Computed values

Calculations on monoclinic Fe<sub>2</sub>Co<sub>5</sub>Ni<sub>5</sub> (No. 12) (+1% biaxial strain in the (010) plane) with HSE06 yield a DOS within ~0.4 eV of E<sub>F</sub> of 0.283 states/eV per atom, a spin polarization near the Fermi level of -27.18 % and a maximum atom-resolved spin moment of 3.343 Bohr magnetons.